Simulation summary

[HSE06 ΔSCF on r²SCAN+rVV10 geometries] amorphous HfO2 surface with OH at an areal density of 6.7 nm⁻², surface Hf atom (bonded to 5 O, and to O of the adsorbate; 2.9 Å below the adsorbate-free surface's top heavy atom) beside intact adsorbed Ti(OMe)4, coverage 0.84 per nm² (remark: its lab check passed, but had no case like this; one small patch, and a learned potential made the glass; its calibration, in a metal, may not carry over; a bond of the surface opens; less sure for a transition metal in a compound): Hf 4f7/2 BE (vs. E_vac of the adsorbate-free surface, one-point calibration to experiment) = 20.84 eV